Simulation summary

Within r2SCAN meta-GGA, Pt on Si's site in zinc-blende SiGe [F-43m] (an ordered alloy, in its lowest form at each charge) (remark: not checked against measurements) is found to have a lowest principal value of the elastic dipole tensor for q = +1, E_F = E_VBM (positive = expansive) of -2.2 eV, an elastic dipole P_mid (intermediate eigenvalue, positive for outward expansion of the crystal), charge +1, E_F = VBM of -1.4 eV and a largest eigenvalue of the defect force-dipole tensor at charge +1, with the Fermi level at the valence band edge (positive when the defect expands the lattice) of 6.2 eV.
O on N's site in Si2N2O [Cmc21] (charge 0, spin 1/2, about C1 symmetry, nucleus: O with 2 Si at 1.63 Å, part of the defect, 2.9 Å from the atom with the most spin) was studied in HSE06 hybrid DFT (remark: this charge is never the stable one), where its isotropic ¹⁷O HFCC equals 0.07 MHz, its ¹⁷O dipolar hyperfine coupling T (A∥ = a_iso + 2T) equals -0.16 MHz, its ¹⁷O quadrupolar coupling constant C_Q equals -5.19 MHz, its EFG asymmetry parameter η equals 0.35 and its local spin population from Voronoi analysis equals 0.000 electrons.
Within HSE06 hybrid DFT, an arsenic vacancy defect in ZB GaAs (most favourable atomic arrangement for each defect charge) is found to have a relaxation volume ΔV_rel of the +1 charge state, Fermi energy at the valence band edge of -6.8 Å^3, a relaxation volume for q = +1, E_F at the CBM of 11.9 Å^3, a minimum dE_f/dε over defect orientations for biaxial tensile strain in the (001) plane, q = +1, E_F at the VBM of 11 meV/%, a biaxial strain coefficient of the defect formation energy ((001) plane, tensile positive), highest value over all orientations, charge state +1, Fermi energy at the valence-band edge of 84 meV/%, a lowest slope of formation energy vs. tensile strain among defect orientations, uniaxial stress along [110], charge +1, Fermi level at the valence band maximum of -14 meV/% and a max. dE_f/dε over orientations (uniaxial stress ∥ [110], tensile ε > 0, q = +1, E_F = E_VBM) of 96 meV/%.
the reaction Ru(EtCp)(dmpd)* → Ru(dmpd)* + (EtCp)* on Ru(10-15) (dmpd: 2,4-dimethylpentadienyl) was studied in r2SCAN+rVV10//rev-vdW-DF2 (remark: this method puts whole depositions too far uphill), where its reaction energy for separately adsorbed reactants and products equals -1.94 eV.
Within transition-state theory on HSE06-D3(BJ)//r2SCAN+rVV10, the reaction N-[C3H7Cl2Si]* + MoO2Cl2 → N-MoOCl2(O[C3H7Cl2Si])* at a full inhibitor layer of trichloro(propyl)silane (bound by Si(nPr)Cl3 + H* → SiC3H7Cl2* + HCl; 2.6 per nm²), less one molecule per cell, on amorphous Si3N4, surface groups: 4.3 NH2/nm² + 4.3 NH/nm² (supercell area 1.16 nm², p_gas = 10 Pa) (remark: not checked against measurements; an unconfirmed saddle; its edge-sharing tetrahedra may be unusually reactive; one patch of a glass that a learned potential made; the slab has a lower form; with estimated vibrations) is found to have a lg(k/s⁻¹) for the reaction starting from the adsorbed state, 400 °C of -2.5.
IrSi [Pnma, orthorhombic] was studied in r2SCAN meta-GGA (remark: not checked against measurements), where its area-normalized bulk ballistic conductance G_bal/A along [001] at 300 K equals 0.318 ×10¹⁵ S/m².
An N atom (in N2, which has no bond to the surface; bonded to N; one of 2 alike) of reacted N2O (split into N2 (with no bond to the surface) and O (on Si)) on Si(100)-p(2×2) (clean, buckled dimers) (θ = 0.85 nm⁻²) was studied in PBEsol ΔSCF on r2SCAN+rVV10 geometries (remark: other products may be lower; less sure, as electrons probably drifted into a level that the hole pulls down; a charge-transfer final state, so the main line may lie higher), where its BE(N 1s) relative to E_vac of the surface prior to adsorption (single-line experimental calibration) equals 405.75 eV.
the gas-phase dissociation Fe(CO)3(CNMe) → Fe(CO)3 + CNMe (CNMe: methyl isocyanide) was studied in PBE0-D3(BJ)//ωB97X-D3(BJ) (remark: not checked against measurements; a ground state's spin is unsure), where its bond dissociation energy D_0 equals 1.64 eV.
Within harmonic transition-state theory on rev-vdW-DF2, scission of chemisorbed W(CH2) into adsorbed W and adsorbed CH2 on tetragonal WSi2(112) terminated by Si (remark: this method missed its lab check on barriers; the surface itself rearranges) is found to have a log10 of the backward rate constant in site⁻¹ s⁻¹ at 300 °C and unit coverages of 5.9.
Within ωB97M-V//ωB97X-D3(BJ), the gas-phase dissociation tBuCl → tBu + Cl (parent molecule: tert-butyl chloride) (remark: not checked against measurements) is found to have a bond dissociation energy D_0 of 3.61 eV.
Within ωB97X-D3(BJ), the reactant complex of the gas-phase protolysis MoH2Cp2 + HCl → MoHCp2Cl + H2 (S = 0) is found to have a length of the Mo–H bond that is cleaved in the reaction of 1.68 Å, a Mayer bond order of the reaction's scissile Mo–H bond of 0.81, a length of the H–Cl bond that is cleaved in the reaction of 1.32 Å, a Mayer bond order of the reaction's scissile H–Cl bond of 0.88, a distance between the Mo and Cl atoms that become bonded in the reaction of 3.91 Å and a molybdenum-chlorine bond order from Mayer analysis for the bond that the reaction forms of 0.04.
an isolated P⁰–Os⁰ atom pair (lowest state found, repulsive part of V(R), classical collision of moving Os with stationary P, lab-frame projectile energy) was studied in scalar-relativistic r2SCAN (remark: not checked against measurements), where its nuclear contribution to the stopping cross section at 714 eV equals 673 eV Å², its nuclear contribution to the stopping cross section at 2142 eV equals 1280 eV Å², its nuclear contribution to the stopping cross section at 7142 eV equals 2270 eV Å² and its nuclear contribution to the stopping cross section at 21425 eV equals 3480 eV Å².